Task: estimate the hybrid DFT (HSE06) result for monoclinic ErBO₃ (C2/c).
Answer: D_calc 7.10 g cm⁻³ and ΔE vs. competing phases -71 meV atom⁻¹

Task: estimate the DFT (r2SCAN) result for spinel Rh₂CuSe₄.
Answer: D_calc 7.11 g cm⁻³, ΔE vs. competing phases -41 meV atom⁻¹, crystal binding energy relative to isolated atoms 4.04 eV atom⁻¹ and Fermi-level density of states 0.76 per eV per atom

Q: What does r2SCAN+rVV10 give for chalcopyrite MgGeAs₂?
A: The D_calc is 4.20 g cm⁻³, the ΔE vs. competing phases is 13 meV atom⁻¹ and the crystal binding energy relative to isolated atoms is 3.35 eV atom⁻¹.

Q: What does r2SCAN+D4 give for rhombohedral Au₂Sb₃ (R3̄m)?
A: The D_calc is 10.51 g cm⁻³, the ΔE vs. competing phases is 35 meV atom⁻¹ and the Fermi-level density of states is 0.50 per eV per atom.

Task: estimate the r2SCAN+rVV10 result for monoclinic Ag₂GeTeS₂ (Cc).
Answer: D_calc 5.42 g cm⁻³, ΔE vs. competing phases 58 meV atom⁻¹ and crystal binding energy relative to isolated atoms 3.36 eV atom⁻¹

Task: estimate the DFT (r2SCAN) result for rhombohedral MgBa₃Si₈ (R32).
Answer: D_calc 3.83 g cm⁻³, ΔE vs. competing phases 89 meV atom⁻¹, crystal binding energy relative to isolated atoms 4.04 eV atom⁻¹ and Fermi-level density of states 0.07 per eV per atom

Task: estimate the r2SCAN+rVV10 result for rhombohedral InHgPSe (R3m).
Answer: D_calc 6.54 g cm⁻³, ΔE vs. competing phases 29 meV atom⁻¹ and crystal binding energy relative to isolated atoms 2.72 eV atom⁻¹

Task: estimate the DFT (r2SCAN) result for TiGeSb (P4/nmm).
Answer: D_calc 7.09 g cm⁻³, ΔE vs. competing phases -3 meV atom⁻¹ and Fermi-level density of states 0.41 per eV per atom

Task: estimate the DFT (r2SCAN) result for monoclinic Ni₇Ge₃ (C2/m).
Answer: D_calc 9.22 g cm⁻³, ΔE vs. competing phases 39 meV atom⁻¹, crystal binding energy relative to isolated atoms 4.62 eV atom⁻¹ and Fermi-level density of states 0.49 per eV per atom

Task: estimate the DFT (r2SCAN) result for rhombohedral HfSr₄O₆ (R3̄c).
Answer: D_calc 6.02 g cm⁻³, ΔE vs. competing phases 66 meV atom⁻¹ and crystal binding energy relative to isolated atoms 6.00 eV atom⁻¹

Task: estimate the DFT (PBEsol) result for half-Heusler SnAuMg.
Answer: D_calc 8.54 g cm⁻³ and Fermi-level density of states 0.34 per eV per atom

Task: estimate the r2SCAN+U result for triclinic Ba₆YMnB₆O₁₈ (P1̄).
Answer: D_calc 4.94 g cm⁻³ and ΔE vs. competing phases -7 meV atom⁻¹